When Ge at the Σ17 (410)[001] symmetric tilt grain boundary in fcc Cu (one solute atom per 0.79 nm²) is calculated with RPBE (remark: only its sign in r2SCAN was checked against measurements), the change in Griffith work of interfacial separation per solute atom (Rice-Wang, negative if embrittling), solute at the energetically preferred site on either fracture surface is -0.44 eV.